At the rMS-RPBEl level, tetra-auricupride (AuCu) (+1% uniaxial strain along [100]) shows a density of states within about 0.2 eV of the Fermi level of 0.279 states/eV per atom, a mean Fermi velocity of 9.684 10⁵ m/s and a uniaxial stress, positive in tension of 1.702 GPa.

At the HSE06 level, TaWGeSi3 (P4mm) (+1.6% biaxial strain in the (100) plane, other dimensions held) shows a density of states within about 0.2 eV of the Fermi level of 0.193 states/eV per atom, an energy relative to the unstrained cell of 10.88 meV/atom and a mean in-plane stress, positive in tension of 7.367 GPa.

At the HISS level, ordered Mg0.5Zn0.5Lu (Fm-3m) shows a density of states within about 0.2 eV of the Fermi level of 0.572 states/eV per atom, a mean Fermi velocity of 4.790 10⁵ m/s, a shear modulus (Hill average) of 37.49 GPa, a Young's modulus (Hill average) of 91.65 GPa, an elastic constant C11 of 81.78 GPa and an elastic constant C12 of 41.61 GPa.

According to PBEsol, Zn4La (I4/mmm) has a density of states within about 0.2 eV of the Fermi level of 0.345 states/eV per atom, a Drude plasma energy (mean over directions) of 4.938 eV, a resistivity times mean free path, ρλ (mean over directions) of 15.56 10⁻¹⁶ Ω m², a resistivity times mean free path, ρλ (in the basal plane) of 18.13 10⁻¹⁶ Ω m² and a resistivity times mean free path, ρλ (along c) of 12.12 10⁻¹⁶ Ω m².

According to HSE06, V4ZnGeC2 (P-6m2) has a density of states within about 0.2 eV of the Fermi level of 0.417 states/eV per atom.

At the BEEF-vdW level, anti-CdI2-type Ti2O (P-3m1) (+1.5% shear strain between [11-20] and [1-100]) shows a density of states within about 0.2 eV of the Fermi level of 0.360 states/eV per atom, a mean Fermi velocity of 3.757 10⁵ m/s, an energy relative to the unstrained cell of 0.936 meV/atom and a shear stress of 1.752 GPa.

At the r2SCAN-L level, V2MoFe (Fm-3m) shows a density of states within about 0.2 eV of the Fermi level of 0.480 states/eV per atom.

At the HSE06 level, NbAu2 (P6/mmm) (at 12 GPa) shows a density of states within about 0.2 eV of the Fermi level of 0.213 states/eV per atom and a mean Fermi velocity of 7.928 10⁵ m/s.

At the LDA level, SbSO (I4/mmm) (+2% uniaxial strain along [110]) shows a density of states within about 0.2 eV of the Fermi level of 0.125 states/eV per atom.

According to TM, α-Sn (Fd-3m) has a density of states within about 0.2 eV of the Fermi level of 0.037 states/eV per atom.

At the r2SCAN+rVV10 level, Sc3Pb2 (R-3m) shows a density of states within about 0.2 eV of the Fermi level of 1.148 states/eV per atom.

At the r2SCAN+SOC level, MoIr5 (Cmmm) (at 4 GPa) shows a density of states within about 0.2 eV of the Fermi level of 0.680 states/eV per atom.

At the TM level, Ti3WNi2 (P4/mmm) shows a density of states within about 0.2 eV of the Fermi level of 1.160 states/eV per atom.

According to HSE06+D3(BJ), SnTe2 (R-3m) (on the lattice of TiTe2) has a density of states within about 0.2 eV of the Fermi level of 0.497 states/eV per atom and a mean Fermi velocity of 9.133 10⁵ m/s.

At the LDA level, AlBiS2 (P2/c) shows a density of states within about 0.2 eV of the Fermi level of 0.117 states/eV per atom.

At the r²SCAN level, IrCu3 (Pmmm) (on the lattice of IrRh3) shows a density of states within about 0.2 eV of the Fermi level of 0.859 states/eV per atom, a mean Fermi velocity of 3.670 10⁵ m/s, a Drude plasma energy (mean over directions) of 5.549 eV and a resistivity times mean free path, ρλ (mean over directions) of 7.729 10⁻¹⁶ Ω m².

At the PBEsol level, Pb2GeSn (Pmm2) (at 1.5 GPa) shows a density of states within about 0.2 eV of the Fermi level of 0.233 states/eV per atom.

At the LDA level, MoNi6Zn (P4/mmm) (on the lattice of MoPd6Zn) (remark: doubtful: the average over energy may be far from the value at the Fermi level itself, and can even change the other way) shows a density of states within about 0.2 eV of the Fermi level of 0.752 states/eV per atom.

According to rVV10, AgCu2AlO4 (I-42m) has a density of states within about 0.2 eV of the Fermi level of 0.316 states/eV per atom, a spin polarisation near the Fermi level of -32.09 % and a largest spin moment on one atom of 0.593 μB.

At the HSE06 level, HgSn (Pm-3m) shows a density of states within about 0.2 eV of the Fermi level of 0.364 states/eV per atom and a mean Fermi velocity of 15.19 10⁵ m/s.

At the r2SCAN+rVV10 level, NbRuCo2 (P4/mmm) (+3% shear strain between [001] and [110]) shows a density of states within about 0.2 eV of the Fermi level of 0.933 states/eV per atom, a mean Fermi velocity of 3.476 10⁵ m/s, an energy relative to the unstrained cell of 6.232 meV/atom and a shear stress of 5.276 GPa.

According to HSE06, TiAuAg2 (I4/mmm) (on the lattice of ScAuAg2) has a density of states within about 0.2 eV of the Fermi level of 0.425 states/eV per atom, a spin polarisation near the Fermi level of 13.60 % and a largest spin moment on one atom of 1.461 μB.

At the PBEsol level, Cu3S2 (R32) (on the lattice of Pd3S2) shows a density of states within about 0.2 eV of the Fermi level of 1.063 states/eV per atom.

According to r²SCAN, Zr2Zn2Ag2InAl (P-4m2) has a density of states within about 0.2 eV of the Fermi level of 0.357 states/eV per atom.